DFT results

PET-OMat-S+D3(BJ) (machine-learned potential) gives MgBa2S2Br2 (I4/mmm, tetragonal) a softest optical mode frequency at q = 0 (negative if unstable) of 53.97 cm⁻¹.
DFT-r2SCAN gives stannite SnCdCu2Se4 (-2.4% biaxial strain in the (100) plane) a softest optical mode frequency at q = 0 (negative if unstable) of 42.41 cm⁻¹.
DFT-r2SCAN predicts that PbCsO6I (P312, trigonal) has a softest optical mode frequency at q = 0 (negative if unstable) of 52.89 cm⁻¹, an average ε∞ of 3.190 and a n∞ (orientational average) of 1.786.
DFT-HSE06 gives NbLa2KO6 (C2/m, monoclinic) (+1.5% biaxial strain in the (010) plane) a softest optical mode frequency at q = 0 (negative if unstable) of 86.49 cm⁻¹.
EAM (force field) gives CoPtNi (Imm2) a softest optical mode frequency at q = 0 (negative if unstable) of 122.2 cm⁻¹.
DFT-PBEsol predicts that NaH3N3C3O3Cl (R3m, rhombohedral) (-0.75% biaxial strain in the (0001) plane) has a softest optical mode frequency at q = 0 (negative if unstable) of 48.91 cm⁻¹, an average ε∞ of 2.351, a n∞ (orientational average) of 1.533 and a birefringence Δn (ne − no) of -0.254.
PET-OMAD-S+D3(BJ) (machine-learned potential) predicts that Sc2Se2Te (Immm, orthorhombic) has a softest optical mode frequency at q = 0 (negative if unstable) of 51.62 cm⁻¹, an isotropic average of the lattice thermal conductivity tensor at room temperature of 6.864 W m⁻¹ K⁻¹ and a mean κ_lat of the monoisotopic crystal at room temperature of 6.975 W m⁻¹ K⁻¹.
DFT-HSE06 predicts that CGe2Si5 (Pmm2, orthorhombic) has a softest optical mode frequency at q = 0 (negative if unstable) of 88.37 cm⁻¹.